* extra H atom at an interstitial site near the amorphous Al2O3/amorphous In3GaZn2O8 interface, within amorphous Al2O3, 3.2 Å off interface 1, attached to 1 O in charge state q = +1, to 3 Al in charge state q = -1: HISS (remark: one site in one model; a metastable level in HSE06; the same calculation in HSE06 missed its lab check) thermodynamic charge-state transition energy (0/-1) measured from the valence band top of amorphous In3GaZn2O8 2.77 eV
* Zn substituting for Hf near the a-HfO2/a-In3GaZn2O8 interface, z = 5.8 Å into a-HfO2 (z = 0 at interface 2), bonding neighbors: 6 O: TASK (remark: one site in one model; the same calculation in HSE06 missed its lab check) thermodynamic charge-state transition energy (0/-2) measured from the valence band top of amorphous In3GaZn2O8 0.29 eV